Simulation summary

Crystal, Symmetry, Functional, Bulk modulus B_0 [GPa]
Zn16S15Cl, I-43m, DFT (r2SCAN), 67
SnAu2Sc2, P4/mbm, DFT (r2SCAN), 105